Computed values

rhombohedral Y2CdP2Br2 (space group R3m) (under biaxial strain of +1.5% in the (0001) plane) was studied in r2SCAN meta-GGA, where its theoretical electronic band gap equals 0.79 eV.

RbCuTiN2 (space group P-4m2) (+3% uniaxial strain along [100]) was studied in r2SCAN meta-GGA, where its electron effective mass equals 0.44 m0.